Calculated properties

We ran r²SCAN on the CuGe$_2$ (331) surface (space group #225) and found that its surface energy is 0.67 J/m2.
We ran r2SCAN, quasi-harmonic to first order on CuMn (space group #129) and found that its mean linear thermal expansion at 300 K by r2SCAN is 15.0 10⁻⁶/K, its mean linear thermal expansion from 300 to 1000 K by r2SCAN is 15.8 10⁻⁶/K, its mean Grüneisen parameter at 300 K by r2SCAN is 1.65 and its thermal pressure coefficient at 300 K by r2SCAN is 4.99 MPa/K.
When AuAg$_2$Ge (space group #25) is calculated with r²SCAN, the volume is 17.6 Å³/atom.
When BeZrB (space group #187) is calculated with r²SCAN, the net magnetic moment is 0.00 μB/atom.
We ran r2SCAN+rVV10 on the BiRhHf (111) surface (space group #62) and found that its surface energy is 1.12 J/m2.
We ran r²SCAN on Ti$_4$CAs$_3$ (space group #194) and found that its volume is 15.3 Å³/atom.
When Lu2O2Se (space group P-3m1) is calculated with a fit to the RPA's screening (on r2SCAN's bands), the inverse range of the screening is 1.42 Å⁻¹.
When Pt$_3$Ba$_6$K$_2$ (space group #164) is calculated with r2SCAN+rVV10, the net magnetic moment is 0.00 μB/atom.
When AlNaAs$_4$ (space group #62) is calculated with r2SCAN+rVV10, the volume is 23.3 Å³/atom.
When Ag2ZnPtO4 (space group P2/c) is calculated with HSE06, the formation energy is -0.65 eV/atom.
We ran r²SCAN on BiBr3 (space group R-3c) and found that its formation energy is -0.80 eV/atom. In experiments on BiBr3 (P21/c), the formation enthalpy is -276 kJ/mol, or -0.715 eV/atom (298 K).
When SnGeTe$_2$ (space group #8) is calculated with r2SCANh, the volume is 30.6 Å³/atom.